Calculated properties

TiSi (Pnma, No. 62), vacancy-mediated Ti self-diffusion jump, hop length 3.19 Å, hop vector (-0.35, 0.5, 0.26) in units of the lattice vectors a, b, c by PBEsol (remark: not checked against measurements) → forward hop barrier 3.07 eV
CaSi₂ (R-3m, No. 166), vacancy-mediated Si self-diffusion jump, 2.43 Å hop between symmetry-equivalent Si sites (Wyckoff 6c, shortest bond Si–Si 2.43 Å), jump vector (-0.33, 0.33, -0.03) in fractional coordinates by RPBE (remark: not checked against measurements) → forward hop barrier 0.65 eV
Al2Ca (Fd-3m), jump of one host Al atom into a neighboring Al vacancy, 2.82 Å jump with fractional vector 0, 0.25, 0.25 by r²SCAN (remark: not checked against measurements) → forward hop barrier 0.86 eV
Al3Y (P63/mmc), jump of one host Al atom into a neighboring Al vacancy, 2.78 Å jump with fractional vector 0.14, -0.14, 0.5 by r²SCAN (remark: not checked against measurements) → forward hop barrier 0.90 eV
Re₂Al (I4/mmm, No. 139), vacancy-mediated Al self-diffusion jump, hop length 2.98 Å, hop vector (-1, 0, 0) in units of the lattice vectors a, b, c by PBEsol (remark: not checked against measurements) → forward hop barrier 3.16 eV
W (Im-3m, No. 229), hop of a single Zr impurity into an adjacent W vacancy, hop length 2.74 Å, hop vector (0.5, 0.5, 0.5) in units of the lattice vectors a, b, c by RPBE (remark: not checked against measurements) → forward hop barrier 0.98 eV
Mo (Im-3m, No. 229), hop of a single Ni impurity into an adjacent Mo vacancy, hop length 2.73 Å, hop vector (0.5, 0.5, 0.5) in units of the lattice vectors a, b, c by r²SCAN (remark: not checked against measurements) → forward hop barrier 0.77 eV
Ir (Fm-3m, No. 225), hop of a single Ag impurity into an adjacent Ir vacancy, hop length 2.72 Å, hop vector (0, 0.5, 0.5) in units of the lattice vectors a, b, c by PBEsol (remark: not checked against measurements) → forward hop barrier 1.15 eV